Simulation summary

Task: estimate the PBEsol result for Si: the Si(001) surface with 1 Ge, 4 O and 1 H added, and 1 Si removed, structure 6da6ae.
Answer: E − E_start -1.26 eV